First-principles data

- vacant O site with NH introduced, near the interface of amorphous HfO2 on amorphous In2O3, 2.4 Å into the a-In2O3 from interface 1: TASK (remark: one site in one model; a metastable level in HSE06; the glass itself may hold the carrier; the passivant doesn't stay bonded at the defect; the same calculation in HSE06 missed its lab check) (+1/0) charge transition level above the VBM of amorphous In2O3 0.77 eV